r²SCAN predicts that HfTa5Ru6 (space group Cmmm) has a wavelength (dip in reflectance) of 620 nm and a reflectance (dip in reflectance) of 49 %.
r2SCAN+rVV10 gives SrPdBi2 (space group P4/nmm) a wavelength (dip in reflectance) of 450 nm and a reflectance (dip in reflectance) of 25 %.
r²SCAN gives Sc4Ru3Al (space group P4/mmm) a wavelength (dip in reflectance) of 420 nm and a reflectance (dip in reflectance) of 43 %.
r2SCAN+rVV10 predicts that V2CS2 (space group R-3m) has a wavelength (dip in reflectance) of 460 nm and a reflectance (dip in reflectance) of 40 %.
r²SCAN predicts that YMo2Si2C (space group P4/mmm) has a wavelength (dip in reflectance) of 440 nm and a reflectance (dip in reflectance) of 42 %.
r²SCAN gives Au2Ga3Al (space group P-4m2) a wavelength (dip in reflectance) of 580 nm and a reflectance (dip in reflectance) of 49 %.
r²SCAN predicts that AlGa3Rh4Y2 (space group P-4m2) has a wavelength (dip in reflectance) of 600 nm and a reflectance (dip in reflectance) of 53 %.
r²SCAN gives AlGa5Mg6 (space group Immm) a wavelength (dip in reflectance) of 570 nm and a reflectance (dip in reflectance) of 70 %.